r2SCAN meta-GGA gives orthorhombic erbium cobalt silicide ErCoSi [Pnma] a formation energy per atom of -0.72 eV atom⁻¹. r2SCAN meta-GGA gives trigonal Pa2CH2 [P-3m1] a reflectance at 450 nm of 38 %, a reflectance at 550 nm of 37 %, a reflectance at 633 nm of 40 % and a reflectance at 650 nm of 41 %. r²SCAN+rVV10 gives trigonal V2TaSe4S2 [P3m1] a tantalum electric field gradient (Vzz) of -16.1 ×10²¹ V/m², an EFG asymmetry parameter η at the Ta site of 0.00, a Ta quadrupolar coupling constant CQ (absolute value) of 1231 MHz and a highest nuclear quadrupole resonance frequency of tantalum of 264 MHz. HSE06 hybrid DFT predicts that ZrTiPt2Sn2 [Pm] has a calculated E_gap of 1.29 eV. HSE06 hybrid DFT predicts that Ca3P2S8 [P-3m1] has a calculated direct gap Eg^dir of 2.41 eV and a calculated band-gap energy (incl. SOC) of 2.39 eV. r2SCAN meta-GGA gives orthorhombic Fe-Co-Rh compound Fe5Co6Rh [Cmmm] a density of states at the Fermi level of 0.52 per eV per atom. r2SCAN meta-GGA predicts that orthorhombic Fe-Rh-Pt compound Fe5RhPt4 [Pmmm] has a number of electrons in occupied 3d states per Fe atom of 6.5, a Fe 3d-band center vs. EF (occupied states) of -3.86 eV, a number of electrons in occupied 4d states per Rh atom of 8.4, a Rh 4d-band center vs. EF (occupied states) of -2.96 eV, a number of electrons in occupied 5d states per Pt atom of 9.0 and a Pt 5d-band center vs. EF (occupied states) of -4.16 eV. r2SCAN meta-GGA gives Y5ZrIr6 [Immm] an ε2^inter(3 eV) of 8.9 and an ε2^inter(5 eV) of 12.